Simulation summary

| Crystal | System | Method | Remark | Result |
|---|---|---|---|---|
| Al in place of Ti at the (101) twin boundary in C54-phase TiSi2 | 1.24 solute atoms nm⁻², cell setting with a shortest and c longest | LAK + Landauer transport | the same calculation in r2SCAN missed its lab check on pure metals' clean boundaries; may not be converged | additional specific resistance due to the solute 0.166 fΩ m²; ASR (area-specific resistance) 1.13 fΩ m²; electron reflection coefficient R (mean) 42.2 %; specific Landauer conductance (per unit area) 0.3736 ×10¹⁵ S/m² |
| lone Sn ad-atom on Pd(100) | - | DFT (PBEsol) | - | shortest distance to an Pd atom at the most stable adsorption site 2.60 Å; vertical distance above the outermost atom of the clean surface, at the minimum-energy site 1.72 Å; Bader charge q in the most favorable site 0.65 e; adatom spin moment magnitude (Hirshfeld) at the preferred adsorption site 0.00 μ_B |
| amorphous InGaZnO4 (a-InGaZnO4) | O atom (bonded to 2 In and 1 Ga; 3.81 Å from the defect) at an O vacancy with one H 2.2 Å away (charge -1; as H on metal; the missing O was bonded to 1 Ga and 2 Zn; the metals nearest to the vacant site are Zn at 1.6 Å, Ga at 1.7 Å, Zn at 1.7 Å, Zn at 2.7 Å and Zn at 3.3 Å) | r2SCAN meta-GGA | not checked against measurements; a learned potential made the glass; it may ionize in a larger cell; metals trap two of the electrons, and in HSE06 such forms are almost never as stable as charge +1; without the cell's charged background, about 0.2 eV higher per unit of positive charge; with the core hole its sign may differ | O 1s binding energy shift without final-state effects, relative to the O average in the defect-free film -0.35 eV; initial-state ΔBE(O 1s) vs. the same atom without the defect 0.24 eV |
| a free-standing (100) film of 6 cation layers cut from body-centred tetragonal (P42/mnm) ZnO | indexed on a 5.5 × 5.5 × 3.3 Å cell, 2×1 cell, with 2 H2O taken up on each face per 36 Å² cell | one-shot HSE06 on r²SCAN+rVV10 orbitals and geometries | not checked against measurements; sensitive to the arrangement of H; the k-mesh can miss a band edge | ionization energy averaged over both surfaces 6.80 eV; average electron affinity (EA) of the top and bottom surfaces 3.92 eV; calculated band-gap energy (counting any surface states) 2.88 eV |
| the reaction CH3OH* → CH3O* + H* on Rh(211) precovered with 2.8 CH2CHCH2 per nm² | 1.07 nm² cell | harmonic transition-state theory on optB88-vdW//rev-vdW-DF2 | the same calculation in rev-vdW-DF2 missed its lab check on clean surfaces' barriers; any barrier to entering the layer is left out | log10(reaction probability per collision from the gas) at 300 °C, site blocking by the layer ignored -3.1 |
| polar o-HfO2 with 12.5% of the cations replaced by Sc and 3.12% of the O sites left vacant as compensation | (111) film, equibiaxial strain +2%, one SQS realization (Hf28Sc4O62), lowest unconstrained path found for polarization switching in 32 f.u. | DFT (PBEsol) | not checked against measurements; the path passes a structure below both polar states | barrier height for polarization switching 6.2 meV per formula unit |
| m-HfO2 | complex formed by hafnium-site titanium and hafnium-site magnesium, charge 0, atom: O with 1 O at 1.49 Å, 1 Mg at 2.05 Å and 1 Hf at 2.19 Å, 2.0 Å from the defect | r2SCAN meta-GGA | - | ground-state partial charge on oxygen from Bader analysis -0.73 e; change in O Bader charge relative to the perfect crystal 0.56 e |
| the aqueous cleavage of the Si-Si bond of Si(SiH3)2F-SiH3 (a cluster model of silicon) by HF with H3O⁺ | 3 further explicit waters, etchant at 1 mol/L, its parts already together, associative path | B3LYP-D4/C-PCM | this method missed its lab check | Gibbs energy change at 25 °C on going from the structure at the foot of the ωB97M-V barrier to the one at its top 147.9 kJ mol⁻¹ |